Zn2TiO4 in P4322, Ga substituting for Zn (4-fold site), 1 in 8
functional: r2SCAN
unit-cell edge length a: 5.986 Å
lattice parameter c: 8.394 Å
average bond length at the dopant site (4 nearest neighbors): 1.878 Å
volumetric strain based on volume per atom: -0.282 %

Cs2RbK2LiBi2 in R3m
functional: MACE-MPA-0 (machine-learned potential)
E_f: -0.38 eV per atom

Y6P3TeSe2 in P-1, S substituting for Se, 1 in 6
functional: MACE-MPA-0 (machine-learned potential)
substitutional energy: -0.17 eV

Au3Cu2 in Immm, (001) surface, 15.0 Å film
functional: PBEsol
work function Φ: 5.11 eV

CaCrF5 in C2/m, nickel substitutional on chromium (site 1 of 2), substituted fraction x = 1/4
functional: PBEsol
substitutional energy: 3.89 eV

TiPtAl5 in P4/mmm
functional: LDA
DOS near EF (about ±0.4 eV): 0.503 states/eV per atom

CoCrP2 in P21/m, (010) surface, 10.7 Å film
functional: PET-OMat-S (machine-learned potential)
γ_surf: 1.80 J/m²

TaWN2 in P3m1, (11-20)-oriented surface, film thickness 6.0 Å
functional: HSE03
work function Φ: 3.92 eV